[r2SCAN+U] Mn₇F₁₆ (R3̄): vibrational free energy (50 K) = 47 meV/atom, vibrational free energy (100 K) = 45 meV/atom, vibrational free energy (200 K) = 32 meV/atom, vibrational free energy (298 K) = 10 meV/atom, vibrational free energy (600 K) = -98 meV/atom, vibrational free energy (1000 K) = -298 meV/atom